HSE06 hybrid DFT run on Ra3Mo2O6N2 (space group R-3m) finished: calculated smallest direct band-gap energy Eg,dir = 4.54 eV, bandgap calculated with spin–orbit coupling (SOC) = 4.38 eV, calculated smallest same-k valence-to-conduction gap with SOC = 4.54 eV
HSE06 hybrid DFT run on orthorhombic nitrogen sesquioxide (space group P2₁2₁2₁) finished: calculated smallest direct band-gap energy Eg,dir = 2.79 eV, bandgap calculated with spin–orbit coupling (SOC) = 2.73 eV